Y2Mn2O7 in Fd-3m by DFT (PBEsol) -> hole effective mass (harmonic mean over directions) 1.965 mₑ, largest atomic spin magnetic moment 2.482 μB
Mo2SSe3, 2D form, biaxial in-plane strain ε = -0.75% by rSCAN -> hole effective mass (harmonic mean over directions) 0.621 mₑ, E_strained − E_unstrained 1.890 meV per atom, mean in-plane 2D stress (positive = tensile) -1.175 N/m
vacancy-ordered double perovskite caesium hexachloroplatinate in #225, biaxial ε∥ = +1.5%, (001) plane by DFT (PBEsol) (remark: doubtful) -> hole effective mass (harmonic mean over directions) 3.198 mₑ
GeSi2N4 in P21/m, at 5 GPa by GFN1-xTB (tight binding) -> hole effective mass (harmonic mean over directions) 2.079 mₑ
Li2BeSiO4 in C2221, -1.5% biaxial strain in the (001) plane by DFT (PBEsol) -> hole effective mass (harmonic mean over directions) 2.101 mₑ, E_strained − E_unstrained 2.338 meV per atom, average in-plane normal stress (+ tensile, − compressive) -2.411 GPa
WMoO6 in #35 by vdW-DF-C09 (remark: doubtful) -> hole effective mass (harmonic mean over directions) 1.728 mₑ
fergusonite yttrium niobate, uniaxially strained by +2.25% along [001], zero transverse strain by vdW-DF -> hole effective mass (harmonic mean over directions) 2.071 mₑ, E_strained − E_unstrained 4.430 meV per atom, stress along the uniaxial loading direction (positive for tension) 4.787 GPa
Ga2B2N3As in #25, P = 4 GPa by r²SCAN+rVV10 -> hole effective mass (harmonic mean over directions) 1.087 mₑ